Computed values

r2SCAN+D4 gives BaMg<sub>2</sub>O<sub>8</sub>P<sub>2</sub> [R-3] an atomic volume of 12 Å3/atom.

AK13 predicts that AgBS<sub>2</sub> [P2<sub>1</sub>] has an average electron effective mass of 3.63 m_e.

PBEsol+D3(BJ) predicts that beryllium zinc sulfide (BeZnS<sub>2</sub>) [P-4m2] has a hole effective mass m<sub>h</sub>* harmonically averaged over directions of 0.429 m_e, a polycrystalline shear modulus in the Voigt-Reuss-Hill approximation of 47.04 GPa, a Hill-averaged Young's modulus of 120.6 GPa, a c<sub>11</sub> of 162.6 GPa and a c<sub>12</sub> of 38.58 GPa.

HSE06 predicts that LiIn₂AlCl₆ [Fm3̄m] has an atomic volume of 24 Å3/atom.

Stillinger-Weber (force field) predicts that Cd3HgS2Se2 [R3m] (+3% biaxial strain in the (10-10) plane) has a minimum optical phonon frequency ω<sub>min</sub> at the Γ point (imaginary modes negative) of 45.16 cm-1.

PET-OMAD-S (machine-learned potential) gives intermetallic Sc<sub>7</sub>Ti [P-6m2] an E<sub>form</sub> of 0.0 eV per atom.

r2SCAN+D4 gives Cd<sub>3</sub>HgSTe<sub>3</sub> [R3m] a theoretical bandgap of 0.2 eV.

SCAN predicts that Br<sub>2</sub>ILi [P6<sub>3</sub>/mmc] has an atomic volume of 31 Å3/atom.

evGW0@r2SCAN predicts that rhombohedral Al<sub>4</sub>C<sub>3</sub> (uniaxially strained by +1% along [11-20]) has a theoretical minimum direct energy gap of 2.881 eV.

PBEsol predicts that Zn3PI3 [Pm] (-2.4% uniaxial strain along [100]) has an atomic volume of 28 Å3/atom.

HSE06 gives Ba2NiCu [R3m] (on the lattice of Ba2PtCu) a density of states within about 0.2 eV of the Fermi energy of 0.734 states/eV per atom and an average band velocity magnitude at E<sub>F</sub> of 4.075 10⁵ m/s.

HSE06 gives C<sub>4</sub>Si<sub>3</sub>Ti [P-4m2] a theoretical minimum direct energy gap of 2.240 eV.